Within r2SCAN meta-GGA, YPt2CuSi2 (No. 164) is found to have an elastic constant (C11) of 261 GPa, an elastic constant (C12) of 174 GPa, an elastic constant (C13) of 88.9 GPa, an elastic constant (C33) of 181 GPa, an elastic constant (C44) of 33.8 GPa and an elastic constant (C14) of 33.2 GPa.